r2SCAN predicts that Ga on Si's site next to P on C's site in 4H-SiC [P63mc] (4H polytype, charge 0, on the C site with 4 Si at 1.89 Å and the Si site with 4 C at 1.89 to 1.90 Å) (remark: such values missed their lab check) has an average change in carbon 1s binding energy from its perfect-crystal value for 2 atoms 2.4 Å from the defect center (initial-state approximation) of -0.42 eV, a ΔE<sub>B</sub>(C 1s) w.r.t. perfect bulk (initial-state approx., 1 atom, 2.5 Å from defect center) of -0.38 eV, a mean Si 2p BE shift vs. defect-free bulk in the initial-state approximation (2 atoms 2.7 Å from the defect centre, lower-valued of 2 groups at this distance) of 0.00 eV, an initial-state Si 2p core-level binding energy shift relative to the pristine crystal for an atom 2.7 Å from the defect center (higher value of 2 inequivalent site types at that distance) of 0.06 eV, an average change in silicon 2p binding energy from its perfect-crystal value for 2 atoms 3.2 Å from the defect center (initial-state approximation) of -0.11 eV and an average change in silicon 2p binding energy from its perfect-crystal value for 2 atoms 3.6 Å from the defect center (initial-state approximation) of -0.17 eV.